Calculated properties

Crystal; Space group; Case; Method; Remark; Energy relative to the P3m1 order with 15% unlike pairs [meV/atom]
trigonal Mo₄S₃Se₅; P3m1; ordering with P3m1 symmetry, 25% of pairs unlike; GFN1-xTB (tight binding); doubtful: it relaxed to a cell whose proportions differ from the given one's by over 8%; -14.37